Computed values

At the DFT (PBEsol) level, In2Si2S3O3 (space group P1) shows a harmonic mean of the directional hole effective masses of 0.939 m_e, a G_Hill of 36.14 GPa, an aggregate Young's modulus Y (VRH) of 93.20 GPa, a ν_VRH of 0.289 and a longitudinal sound velocity vl (polycrystalline) of 5.404 km s⁻¹. According to DFT-LDA, CuAl4GaO8 (space group R3m) (remark: doubtful) has a harmonic mean of the directional hole effective masses of 6.038 m_e. According to r2SCAN meta-GGA, BaPdTe (space group I41md) has a harmonic mean of the directional hole effective masses of 0.258 m_e. According to BEEF-vdW, Sc2InAlN4 (space group C2/m) has a harmonic mean of the directional hole effective masses of 0.666 m_e, a G_Hill of 116.4 GPa, an aggregate Young's modulus Y (VRH) of 289.6 GPa, a ν_VRH of 0.244 and a longitudinal sound velocity vl (polycrystalline) of 8.030 km s⁻¹. According to r2SCAN+rVV10, W4Te5Se3 (space group Cm) has a harmonic mean of the directional hole effective masses of 1.192 m_e, a maximum zone-centre phonon frequency ω_max of the modelled cell of 280.3 1/cm and a mixing energy relative to WSe2 and WTe2 in the P63/mmc structure of 18.89 meV per atom. At the rMGGAC level, Ag3NbS4 (space group P-43m) shows a harmonic mean of the directional hole effective masses of 0.835 m_e. At the EV93 level, CdGa2SnAs4 (space group I-42m) shows a harmonic mean of the directional hole effective masses of 0.068 m_e. According to LDA+U, PbMgC2O6 (space group R-3) (remark: doubtful) has a harmonic mean of the directional hole effective masses of 2.234 m_e. According to r2SCAN meta-GGA, CsRbI2 (space group P4/mmm) (remark: doubtful) has a harmonic mean of the directional hole effective masses of 0.973 m_e. According to DFT (PBEsol), MgGeO3 (space group C2/m) has a harmonic mean of the directional hole effective masses of 2.879 m_e, a G_Hill of 69.64 GPa, an aggregate Young's modulus Y (VRH) of 176.2 GPa, a ν_VRH of 0.265 and a longitudinal sound velocity vl (polycrystalline) of 7.024 km s⁻¹. Experiment gives MgGeO3 (ilmenite structure, R-3) a longitudinal speed of sound of 7.97 km/s (polycrystal). At the vdW-DF2 level, Cd2Sn3O8 (space group C2/m) (remark: doubtful) shows a harmonic mean of the directional hole effective masses of 2.016 m_e. According to HSE06 hybrid DFT, Sr2AlAsO6 (space group Fm-3m) (remark: doubtful) has a harmonic mean of the directional hole effective masses of 0.938 m_e. At the AM05 level, Mg2LaTaO6 (space group R-3) (remark: doubtful) shows a harmonic mean of the directional hole effective masses of 2.611 m_e. At the r2SCAN meta-GGA level, Mg2AuGaS4 (space group I-42m) shows a harmonic mean of the directional hole effective masses of 1.871 m_e. According to DFT (PBEsol), NaKTe (space group F-43m) (remark: doubtful) has a harmonic mean of the directional hole effective masses of 3.213 m_e. At the DFT-LDA level, SrMgZn2F8 (space group Cmmm) (remark: doubtful) shows a harmonic mean of the directional hole effective masses of 4.931 m_e. According to r2SCAN meta-GGA, HfGe5N8 (space group I-4) (remark: doubtful) has a harmonic mean of the directional hole effective masses of 1.110 m_e. At the r2SCAN meta-GGA level, AcCuSeO6 (space group P312) (remark: doubtful) shows a harmonic mean of the directional hole effective masses of 5.419 m_e. At the MGGAC level, Sn2PbSiO8 (space group C2/m) shows a harmonic mean of the directional hole effective masses of 1.613 m_e. According to DFT (PBEsol), BiInF6 (space group R-3) (remark: doubtful) has a harmonic mean of the directional hole effective masses of 1.226 m_e. According to r2SCAN+D3(BJ), Sr4Ca2P3At3 (space group C2/m) has a harmonic mean of the directional hole effective masses of 0.707 m_e. According to DFT-LDA, BiMoN3 (space group Pmc21) has a harmonic mean of the directional hole effective masses of 0.463 m_e. At the DFT (PBEsol) level, Mg2Ge4TeS2Se3 (space group Cm) shows a harmonic mean of the directional hole effective masses of 0.377 m_e, a G_Hill of 32.15 GPa, an aggregate Young's modulus Y (VRH) of 81.87 GPa, a maximum zone-centre phonon frequency ω_max of the modelled cell of 270.3 1/cm, a ν_VRH of 0.273 and a longitudinal sound velocity vl (polycrystalline) of 4.548 km s⁻¹. At the mBJ level, Rb2NaAlF6 (space group Fm-3m) (on the lattice of K2NaAlF6) (remark: doubtful) shows a harmonic mean of the directional hole effective masses of 5.601 m_e.